Computed values

Cu1 S3 Sn1 Y1 in #40 was studied in GGA-PBEsol, where its mean electronic relative permittivity equals 10.26 and its long-wavelength refractive index (mean over directions) equals 3.203.

Co1 Fe1 Ni2 in #123 (+1% biaxial strain parallel to (001)) was studied in HSE, where its computed band gap equals 0.00 eV.

Within HSE, CdGeN2 (cadmium germanium nitride) in #166 (remark: doubtful: it includes the strain energy of another functional's geometry) is found to have a formation energy of 0.86 eV per atom.

BiSO in I4/mmm was studied in optB88-vdW, where its mean electron effective mass equals 0.31 electron masses.

Within vdW-DF3-opt1, Ga1 Ir2 Si1 Sr2 in #99 is found to have a volume of 22.3 Å³ per atom.

Within GGA-PBEsol, KTaF6 in R-3 (on the lattice of TlTaF6) is found to have a static dielectric constant of 4.6.

ZrZnGa2 in P4/mmm was studied in AM05, where its density of states within about 0.2 eV of the Fermi level equals 0.254 states/eV per atom and its mean Fermi velocity equals 8.584 10⁵ m/s.

NaScAg2Cl6 in R3 (+0.75% biaxial strain in the (0001) plane) was studied in HSE, where its computed band gap equals 4.41 eV.

ordered In0.75Ga0.25 in #221 was studied in DFT-LDA, where its volume equals 22.8 Å³ per atom.

Within MACE-MPA-0 (machine-learned potential), BeAg2SnTe2Se2 in C2 is found to have a formation energy of -0.30 eV per atom.

LiYTe2 in R-3m was studied in GGA-PBEsol, where its bulk modulus equals 37 GPa.

Hf2GaBi3 in P-4m2 (-4.5% biaxial strain in the (001) plane) was studied in r²SCAN (remark: doubtful; without LO-TO splitting), where its highest zone-center phonon frequency equals 212 cm⁻¹.

Within GGA-PBEsol, Cd3 Cl4 Hg1 Tl4 in #121 (+1.2% biaxial strain parallel to (001)) is found to have an energy relative to the unstrained cell of 1.147 meV/atom and a mean in-plane stress, positive in tension of 0.524 GPa.

Within r²SCAN, Co2 Ga1 Ge1 in #225 (+1.5% biaxial strain parallel to (001)) is found to have a lowest optical phonon at the zone centre (negative if imaginary) of 176.7 cm⁻¹.

ordered Sn0.5Si0.5O2 in #17 was studied in MACE-MPA-0 (machine-learned potential), where its formation energy equals -2.20 eV per atom.

N3 Ta2 V1 in #155 was studied in HSE, where its lowest optical phonon at the zone centre (negative if imaginary) equals 236.0 cm⁻¹.

Within PET-MAD-S 1.6 (machine-learned potential), Ca6 O2 Se3 in #12 (-1% biaxial strain parallel to (001)) (remark: without LO-TO splitting) is found to have a highest zone-center phonon frequency of 313 cm⁻¹.

Mg2HgZn2Te5 in R3m (at 0.5 GPa) was studied in HSE, where its volume equals 31.8 Å³ per atom.

Within WC, Al1 O8 Sc1 Ta2 in #65 is found to have a computed band gap of 2.22 eV.

Within GGA-PBEsol, Cd1 S1 Te2 Zn2 in #119 is found to have an elastic Debye temperature of 216.2 K.

Hf2 Te6 Ti1 in #148 was studied in rVV10, where its bulk modulus equals 30 GPa.

ZnBr2 in P42/nmc was studied in DFT-LDA, where its computed band gap equals 2.66 eV.

Within DFT-LDA, Sr3OS2 in P-3m1 is found to have a mean electron effective mass of 0.44 electron masses.

Within r²SCAN, Ag1 F2 Na1 in #11 is found to have a computed band gap of 1.29 eV.

Ga3AlAs2Bi2 in Pmm2 (on the lattice of Ga3AlAs2Sb2) was studied in HSE, where its computed smallest direct gap equals 0.243 eV.

Within DD-RSH-CAM+SOC, Hg6 S1 Se1 Te4 in #5 is found to have a computed smallest direct gap of 1.478 eV.

Within DD-RSH-CAM, Au2 Cl1 Cs3 in #123 is found to have a computed band gap of 2.56 eV.

Within GGA-PBEsol, Hf2Rh in P-3m1 is found to have a computed band gap of 0.00 eV. Experiment gives Hf2Rh (Ti2Ni type, Fd-3m) a band gap of 0 eV (a metal, no gap).

Within HSE, Al3 Rh1 Ru2 in #65 is found to have a density of states within about 0.2 eV of the Fermi level of 0.299 states/eV per atom.

NiAlSn in F-43m was studied in GGA-PBEsol, where its resistivity at 300 K equals 5.7 μΩ cm.

Ge2 Pd1 Sr1 Zn1 in #119 (keeping the SrMgPdGe2 lattice) was studied in GGA-PBEsol, where its computed band gap equals 0.00 eV.

Within optB86b-vdW, Cu1 Hf1 Zn2 in #216 is found to have a density of states within about 0.2 eV of the Fermi level of 0.337 states/eV per atom and a mean Fermi velocity of 7.042 10⁵ m/s.